formula & symmetry & system & functional & remark & result \\
\hline
wurtzite Al$_{0.67}$Sc$_{0.33}$N(0001) film sandwiched between two Pt(111) electrodes under short-circuit boundary conditions & - & 8 cation planes thick, ordered alloy with zigzag chains of the rarer cation, fcc Pt strained to fit the film, abrupt single-domain model, polarized from bottom to top, with one N moved from the film's outermost layer into the electrode at the bottom interface, one per 55 Å², neutral cell & LDA on r2SCAN+rVV10 geometries & not checked against measurements; an electrode reconstructed & energy cost of moving the N atom from the film into the electrode 1.82 eV \\
Sn on Nb's site in amorphous NbN & - & mean over sites & DFT (r2SCAN) & not checked against measurements; a learned potential made the glass; sites were chosen for an easy hop of the host's atom & vacancy exchange barrier with a neighboring Nb vacancy 0.80 eV \\
dimer-reconstructed Si(100)-(2×1) surface with each dimer atom capped by one Cl & - & etch step (*Si)2(*SiCl)SiCl + Cl(g) → (*Si)(*SiCl)SiCl2 + *Si• (Cl• breaking the Si-Si back bond; biaxially strained by -2%), in-plane supercell area: 1.14 nm2 & HSE06-D3(BJ)//r2SCAN+rVV10 & not checked against measurements; its electronic state is in doubt; the radical is already chemically bound; without the halogen atom's spin-orbit coupling & energy of adsorption before the reaction step (negative if bound) -1.04 eV \\
(101)-oriented α-cristobalite SiO$_2$ with a single-silanol surface concentration of 4.9 × 10¹⁴ cm⁻² & - & Hf atom (in C8H21HfN2S; bonded to 2 N and S, and to 2 O of the surface) of the adsorbed product of the step O-Hf(NEt2)3* + H2S → O-Hf(NEt2)2(SH)* + HNEt2 (earlier: Hf(NEt2)4 binds at O-H and loses NEt2 as HNEt2), at a coverage of 0.61/nm² & HSE06 ΔSCF on r2SCAN+rVV10 geometries & not checked against measurements; the product may have lower forms; less sure for a transition metal in a compound & core-level Hf 4f7/2 binding-energy shift (relative to Hf bonded to 4 N in gaseous Hf(NEt2)4) 0.93 eV \\
MoBr$_3$ bound to the silicon-terminated (10$\bar{1}$1) face of hexagonal-phase MoSi$_2$ & - & - & detailed balance with unit sticking on r2SCAN+rVV10//rev-vdW-DF2 & the same calculation in rev-vdW-DF2 missed its lab check on binding energies; the surface itself rearranges; some starts fell apart, so it may be short-lived & lg(k$_{des}$/s⁻¹) at T = 200 °C -22.5; lg(k$_{des}$/s⁻¹) at T = 300 °C -15.3; lg(k$_{des}$/s⁻¹) at T = 400 °C -10.3 \\
C interstitial near the Al$_2$O$_3$/4H-SiC(0001) interface & - & 1.7 Å into the 4H-SiC from interface 2, the C face, (000-1), of 4H-SiC against Al2O3, bonded to 2 C at charge +2, bonded to 2 C + 1 Si at charge -2 & hybrid DFT (HSE06) & one site in one model; the defect moves or rebonds away from this site; this method missed its lab check & isotropic hyperfine constant a$_{iso}$ for C$\bar{1}$3 on the atom carrying the most spin, charge state -1 80.2 MHz \\
WC & P$\bar{6}$m2 & interstitial Os atom (Os$_{\mathrm{i}}$) & optB86b-vdW on r2SCAN geometries & not checked against measurements & E$_{sol}$(Os) vs. bulk Os 11.80 eV \\
Pca2₁ Hf$_{0.5}$Zr$_{0.5}$O$_2$ with 3.12% Sr on cation sites, compensated by vacancies on 1.56% of O sites & - & (001)-oriented film at -1% epitaxial strain, biaxial, one Zr$_{16}$Hf$_{15}$SrO$_{63}$ special quasirandom structure, uniform switching in which polar layers become spacers and vice versa & r2SCAN+rVV10 & - & transition-state cell volume normalised by the number of cation sites 33.35 Å^3; calculated band-gap energy (at the transition state) 4.28 eV \\
calcium- and zirconium-codoped wurtzite AlN, with 16.7% and 16.7% of cation sites occupied, respectively & - & (0001) thin film, +1% epitaxial strain, one Al$_{32}$Ca$_8$Zr$_8$N$_{48}$ SQS supercell, lowest unconstrained path found for ferroelectric switching of 48 f.u. & DFT (r2SCAN) & not checked against measurements & transition-state energy for polarization switching, relative to the initial polar state 40.2 meV per formula unit \\
amorphous In-Ga-Zn oxide (In:Ga:Zn = 2:3:1) & - & O atom (bonded to 1 In and 2 Ga; to 1 In and 3 Ga without the defect; 3.96 Å from the defect) at interstitial H (charge +1; as a hydroxyl; nearest metals Ga at 2.4 Å, Ga at 2.6 Å, In at 2.7 Å, Ga at 2.8 Å and Ga at 3.0 Å) & HSE06 on r2SCAN geometries & such values missed their lab check; a learned potential made the glass & ¹⁷O quadrupole coupling C_Q (eQV_zz/h) 3.48 MHz \\
TiO$_2$ & P4$_2$/mnm & (110) surface plane, rutile phase, relaxed 1×1 slab, thickness 16.3 Å, interlayer spacing at the cut 0.71 Å, O termination on both faces, O at a depth of 1.11 Å from the outermost atom & DFT (r2SCAN) & may depend on the slab's thickness & outward relaxation relative to the bulk-terminated position 0.15 Å; in-plane displacement from the bulk position 0.04 Å; net Bader charge -1.20 e; shortest oxygen-titanium distance 1.938 Å \\
gaseous SiMe3 & - & name: trimethylsilyl radical & binary-encounter-Bethe (BEB) theory on G0W0 levels//ωB97X-D3(BJ) & not checked against measurements & total electron-impact ionization cross section at 50 eV 13.2 Å²; total electron-impact ionization cross section at 70 eV 13.6 Å²; total electron-impact ionization cross section at 100 eV 12.9 Å²; total electron-impact ionization cross section at 200 eV 9.85 Å²; total electron-impact ionization cross section at 500 eV 5.60 Å²; total electron-impact ionization cross section at 1000 eV 3.35 Å² \\
Al(CH$_3$)$_3$ on the mixed aluminum/ruthenium-terminated RuAl (110) surface & - & - & detailed balance with unit sticking on optB88-vdW//rev-vdW-DF2 & the same calculation in rev-vdW-DF2 missed its lab check on binding energies & lg(k$_{des}$/s⁻¹) at T = 200 °C 0.2; lg(k$_{des}$/s⁻¹) at T = 300 °C 3.3; lg(k$_{des}$/s⁻¹) at T = 400 °C 5.5 \\
Ni(CH$_2$CHCH$_2$)$_2$(ads) → Ni(CH$_2$CHCH$_2$)(CH$_2$CHCH)(ads) + H(ads) on NiSi(010) (Ni/Si termination, b < a < c) & - & - & optB88-vdW//rev-vdW-DF2 & the same calculation in rev-vdW-DF2 missed its lab check & activation barrier relative to the adsorbed reactant 1.06 eV; E$_a$,app (from the gas-phase reactant) -2.30 eV \\
AlH2(CH3O) adsorbed on Al-terminated D023-ZrAl3(110) & - & - & r2SCAN+rVV10//rev-vdW-DF2 & the same calculation in rev-vdW-DF2 missed its lab check on binding energies & Gibbs adsorption energy within the harmonic approximation at 200 °C and 10 Pa -1.42 eV; Gibbs adsorption energy within the harmonic approximation at 300 °C and 10 Pa -1.15 eV; Gibbs adsorption energy within the harmonic approximation at 400 °C and 10 Pa -0.88 eV \\
stibnite Sb$_2$S$_3$ & - & I atom occupying a S lattice site (IS), at the 4c position, 3 × Sb at ⟨d⟩ = 2.63 Å & DD-RSH-CAM & - & closest iodine–antimony distance, charge state +1 3.03 Å; distance of the I atom from the lattice site, charge +1 0.37 Å; closest iodine–antimony distance, charge state -1 3.08 Å; distance of the I atom from the lattice site, charge -1 0.36 Å \\